Calculated properties

Calculations on a defect pair of an interstitial chlorine atom and a substitutional sulfur impurity in silicon-I (q = 0, S = 1/2, approximate Cs symmetry) with r2SCAN on HSE06 geometries yield a net spin magnetization summed over all Cl sites of 0.03 electrons, a net spin magnetization summed over all S sites of 0.02 electrons and a net spin magnetization summed over all Si sites of 0.95 electrons. With DD-PBE0 on HSE06 geometries, we obtain for a chlorine dopant on an oxygen site in monoclinic zirconium dioxide (q = 0, S = 1/2, 3-fold coordinated O site with a mean Zr–O distance of 2.09 Å, approximate C1 symmetry) a net spin magnetization summed over all Cl sites of 0.01 electrons, a net spin magnetization summed over all O sites of 0.28 electrons and a net spin magnetization summed over all Zr sites of 0.70 electrons.